{"formula": "YGaAl4N6", "sg": "Cm, #8", "case": "(001) biaxial strain, ε = +1%", "xc": "GLLB-SC", "remark": "doubtful", "hole effective mass (harmonic mean over directions) [mₑ]": 1.810}
{"formula": "SnCdO2", "sg": "P4/nmm, #129", "xc": "rev-vdW-DF2", "hole effective mass (harmonic mean over directions) [mₑ]": 0.812}
{"formula": "ScCu2GaO4", "sg": "P-3m1, #164", "xc": "PBE", "remark": "doubtful", "hole effective mass (harmonic mean over directions) [mₑ]": 1.358}
{"formula": "PbTi2SnO6", "sg": "P4mm, #99", "xc": "r2SCAN", "hole effective mass (harmonic mean over directions) [mₑ]": 0.515}
{"formula": "ordered Ge0.5Si2.5N4", "sg": "Pm, #6", "xc": "rev-vdW-DF2", "hole effective mass (harmonic mean over directions) [mₑ]": 1.048}
{"formula": "In3Ga2P4As", "sg": "R3m, #160", "case": "uniaxial strain ε = +1.5% along [0001]", "xc": "PBE", "remark": "doubtful: the gap is so narrow that the bands may be inverted", "hole effective mass (harmonic mean over directions) [mₑ]": 0.061}
{"formula": "SrAl2HfO6", "sg": "R32", "xc": "revPBE", "remark": "doubtful", "hole effective mass (harmonic mean over directions) [mₑ]": 1.977}
{"formula": "orthorhombic tridymite (SiO2)", "sg": "C222_1, #20", "case": "uniaxial strain ε = -0.5% along [100]", "xc": "r2SCAN", "remark": "doubtful", "hole effective mass (harmonic mean over directions) [mₑ]": 2.397}
{"formula": "ordered Sc0.5In0.5N", "sg": "Pna2_1, #33", "xc": "PBE", "remark": "doubtful", "hole effective mass (harmonic mean over directions) [mₑ]": 2.838}
{"formula": "2H-GaP", "case": "uniaxial strain ε = +1% along [1-100]", "expt.": "unstrained GaP (sphalerite, F-43m): hole mass = 0.67 m_e", "xc": "PW91", "hole effective mass (harmonic mean over directions) [mₑ]": 0.268}
{"formula": "InB5N6", "sg": "P-62m", "xc": "PBE+D3(BJ)", "remark": "doubtful", "hole effective mass (harmonic mean over directions) [mₑ]": 0.750}
{"formula": "Ca2TiSiO6", "sg": "P4/mmm, #123", "case": "uniaxial strain ε = +0.5% along [110]", "xc": "LAK", "remark": "doubtful", "hole effective mass (harmonic mean over directions) [mₑ]": 1.144}